Simulation summary

- bare monoclinic-phase HfO₂ (001) substrate, surface Hf atom (bonded to 6 O, and to F of the adsorbate; 1.2 Å below the adsorbate-free surface's top heavy atom) beside reacted XeF2 (split into Xe (on Hf) and 2 × F (on Hf)), surface coverage 0.95 nm⁻²: r2SCAN on r2SCAN+rVV10 geometries (remark: the surface is metastable, as it has a lower form; other products may be lower) ground-state partial charge on Hf from Bader analysis 2.63 e, final-state Bader charge of Hf, including the core-hole charge 2.78 e